DFT results

Formula; Case; Method; Remark; Result
clean Ag(111) single-crystal surface; ordered monolayer of the phosphonic acid C8H19O3P (R-PO(OH)2 → RPO3H* + ½ H2, R = octyl), 3.47 molecules per nm², 1 per cell; rev-vdW-DF2; "this kind of calculation missed its lab check; such changes were mostly too negative"; work function shift relative to the uncoated surface -0.61 eV
clean Mo(110) single-crystal surface; ordered monolayer of the thiol C10H5F17S (R-SH → RS* + ½ H2, R = 1H,1H,2H,2H-perfluorodecyl), 2.38 molecules per nm², 1 per cell; r²SCAN+rVV10 on rev-vdW-DF2 geometries; "this kind of calculation missed its lab check; such changes were mostly too negative"; work function shift relative to the uncoated surface -0.08 eV
clean TiN(100) surface; ordered monolayer of the phosphonic acid C18H39O3P (R-PO(OH)2 → RPO3* + H2, R = octadecyl), 3.2 molecules per nm², 2 per cell; rev-vdW-DF2; "this kind of calculation missed its lab check; such changes were mostly too negative"; work function shift relative to the uncoated surface 0.71 eV
bare Cu2O(111); ordered monolayer of the phosphonic acid C6H7O3P (R-PO(OH)2 → RPO3H* + H*, R = phenyl, H* on a surface anion), 4.84 molecules per nm², 3 per cell; optB88-vdW on rev-vdW-DF2 geometries; "this kind of calculation missed its lab check; such changes were mostly too negative; a non-stoichiometric surface may be more stable; not every molecule is bonded to the surface; protons moved, so the layer isn't quite the equation's product; includes a rearrangement of the surface"; surface-dipole contribution to the work function change on coating (vacuum-level step, no band bending) -1.50 eV